Calculated properties

TASK predicts that interstitial O near the interface of amorphous SiO2 on amorphous InGaZnO4 (1.8 Å into the amorphous SiO2 from interface 1, bonded to 2 Si at charge +2, bonded to 2 Si at charge -2) (remark: one site in one model; a metastable level in HSE06; the same calculation in HSE06 missed its lab check) has an E_t − E_v (0/-1), a-InGaZnO4 of 1.17 eV and an E_t − E_v (-1/-2), a-InGaZnO4 of 1.24 eV.